First-principles data

ZnPtTi4 (P4/mmm) by DFT-PBEsol => bulk modulus 144 GPa
V9Te2Se6 (P1) by MACE-MPA-0 (machine-learned potential) => bulk modulus 58 GPa
Ni6PtFe7 (P4/mmm) by EAM (force field) => bulk modulus 142 GPa
AuPd4Sc5 (P4/mmm) by DFT-PBEsol => bulk modulus 122 GPa